Simulation summary

Calculations on the reaction CH3N(CH)CH2CH2N(CH2)CH3* → CH3N(C)CH2CH2N(CH2)CH3* + H* on Al/Co-terminated CoAl(110) with rev-vdW-DF2 yield a C–H distance in the transition state, breaking bond of 1.43 Å, an absolute value of the transition-state imaginary frequency, frozen slab of 489 cm-1, a net QTAIM charge on the adsorbate in the transition state of -0.85 e and a zero-point energy correction to the forward activation energy of -0.08 eV. Calculations on the surface reaction CH3C(CH3)O(ads) + O(ads) → CH3C(CH2)O(ads) + OH(ads) on Mo(110) with rev-vdW-DF2 yield a C–H distance in the transition state, breaking bond of 1.54 Å, a H-O bond length in the transition state (forming bond) of 1.18 Å, an absolute value of the transition-state imaginary frequency, frozen slab of 1160 cm-1, a net QTAIM charge on the adsorbate in the transition state of -1.83 e and a zero-point energy correction to the forward activation energy of -0.15 eV. With rev-vdW-DF2, we obtain for the reaction Ir(hfac)(CO)2* + O* → Ir(CF3C(O)CC(CF3)O)(CO)2* + OH* on Ir(211) (hfac: hexafluoroacetylacetonate) a C–H distance in the transition state, breaking bond of 1.33 Å, a H-O bond length in the transition state (forming bond) of 1.30 Å, an absolute value of the transition-state imaginary frequency, frozen slab of 1375 cm-1, a net QTAIM charge on the adsorbate in the transition state of -1.16 e and a zero-point energy correction to the forward activation energy of -0.12 eV. Calculations on the reaction Ir(EtCp)* → Ir(cyclo[C(CHCH3)CHCHCHCH])* + H* on Al/Ir-terminated IrAl(110) with rev-vdW-DF2 yield a C–H distance in the transition state, breaking bond of 1.67 Å, an absolute value of the transition-state imaginary frequency, frozen slab of 482 cm-1, a net QTAIM charge on the adsorbate in the transition state of -0.84 e and a zero-point energy correction to the forward activation energy of -0.19 eV. Calculations on the breakup of surface-bound CH3CH(CH3)O into surface-bound CH3C(CH3)O and H fragments on (021)-oriented, Si-terminated C49 TiSi2 (crystal axes chosen so that a < c < b) with rev-vdW-DF2 yield a C–H distance in the transition state, breaking bond of 1.60 Å, an absolute value of the transition-state imaginary frequency, frozen slab of 438 cm-1, a net QTAIM charge on the adsorbate in the transition state of -0.72 e and a zero-point energy correction to the forward activation energy of -0.18 eV. With rev-vdW-DF2, we obtain for the reaction Ru(C2H5)Cl3* → Ru(C2H4)Cl3* + H* on Al-terminated RuAl(100) a C–H distance in the transition state, breaking bond of 1.54 Å, an absolute value of the transition-state imaginary frequency, frozen slab of 1399 cm-1, a net QTAIM charge on the adsorbate in the transition state of -3.20 e and a zero-point energy correction to the forward activation energy of -0.19 eV. Calculations on CH2NH_ad → CHNH_ad + H_ad on δ-Ni2Si (100) (Ni-terminated, axes b < a < c) with rev-vdW-DF2 yield a C–H distance in the transition state, breaking bond of 1.54 Å, an absolute value of the transition-state imaginary frequency, frozen slab of 842 cm-1, a net QTAIM charge on the adsorbate in the transition state of -0.31 e and a zero-point energy correction to the forward activation energy of -0.15 eV. Calculations on the decomposition of C2H5* into C2H4* and H* over Ni/Si-terminated NiSi(010) (lattice constants ordered b < a < c) with rev-vdW-DF2 yield a C–H distance in the transition state, breaking bond of 1.73 Å, an absolute value of the transition-state imaginary frequency, frozen slab of 880 cm-1, a net QTAIM charge on the adsorbate in the transition state of -0.77 e and a zero-point energy correction to the forward activation energy of -0.15 eV. With rev-vdW-DF2, we obtain for the reaction CH3CHCH2* → CH2CHCH2* + H* on Si-terminated NiSi2(111) a C–H distance in the transition state, breaking bond of 1.38 Å, an absolute value of the transition-state imaginary frequency, frozen slab of 789 cm-1, a net QTAIM charge on the adsorbate in the transition state of -0.55 e and a zero-point energy correction to the forward activation energy of -0.17 eV. With rev-vdW-DF2, we obtain for the reaction CH2CHC* + O* → CHCHC* + OH* on Rh(111) a C–H distance in the transition state, breaking bond of 1.41 Å, a H-O bond length in the transition state (forming bond) of 1.24 Å, an absolute value of the transition-state imaginary frequency, frozen slab of 1563 cm-1, a net QTAIM charge on the adsorbate in the transition state of -0.96 e and a zero-point energy correction to the forward activation energy of -0.15 eV. Calculations on the reaction cyclo[C(CH2CH2)CHCHCHCH]* → cyclo[C(CHCH2)CHCHCHCH]* + H* on Ru(10-11) with rev-vdW-DF2 yield a C–H distance in the transition state, breaking bond of 1.42 Å, an absolute value of the transition-state imaginary frequency, frozen slab of 843 cm-1, a net QTAIM charge on the adsorbate in the transition state of -0.61 e and a zero-point energy correction to the forward activation energy of -0.12 eV. Calculations on the reaction CH2CHCHCHCHCHCC* → CHCHCHCHCHCHCC* + H* on Cu(111) with rev-vdW-DF2 yield a C–H distance in the transition state, breaking bond of 1.77 Å, an absolute value of the transition-state imaginary frequency, frozen slab of 1031 cm-1, a net QTAIM charge on the adsorbate in the transition state of -1.18 e and a zero-point energy correction to the forward activation energy of -0.20 eV. With rev-vdW-DF2, we obtain for the TaN(10-11) surface reaction CH3CHC* → CH2CHC* + H* (ε phase, N-terminated slab) a C–H distance in the transition state, breaking bond of 1.60 Å, an absolute value of the transition-state imaginary frequency, frozen slab of 976 cm-1, a net QTAIM charge on the adsorbate in the transition state of -1.30 e and a zero-point energy correction to the forward activation energy of -0.11 eV. With rev-vdW-DF2, we obtain for the reaction (CH3)3CN* → CH3C(CH2)(CH3)N* + H* on Si-terminated tetragonal MoSi2(112) precovered with 7.3 N per nm² (1.24 nm² cell) (remark: the layer has a lower arrangement that the search missed; the surface itself rearranges; may include a further rebuilding of the surface) a C–H distance in the transition state, breaking bond of 1.57 Å, an absolute value of the transition-state imaginary frequency, frozen slab of 1139 cm-1 and a net QTAIM charge on the adsorbate in the transition state of -1.82 e. Calculations on HCO* → CO* + H* on the Al-terminated Al3Ta(110) surface with rev-vdW-DF2 yield a C–H distance in the transition state, breaking bond of 1.61 Å, an absolute value of the transition-state imaginary frequency, frozen slab of 904 cm-1, a net QTAIM charge on the adsorbate in the transition state of -1.96 e and a zero-point energy correction to the forward activation energy of -0.14 eV. Calculations on the reaction Co(iPr-dad)2* → Co(CH3CH(CH3)NCHCNCH(CH3)CH3)(iPr-dad)* + H* on Co/Si-terminated CoSi(100) precovered with 20.5 Co per nm² (1.56 nm² cell, iPr-dad: 1,4-diisopropyl-1,4-diazabutadiene) with rev-vdW-DF2 (remark: a structure isn't fully relaxed) yield a C–H distance in the transition state, breaking bond of 1.52 Å, an absolute value of the transition-state imaginary frequency, frozen slab of 789 cm-1, a net QTAIM charge on the adsorbate in the transition state of -1.01 e and a zero-point energy correction to the forward activation energy of -0.10 eV.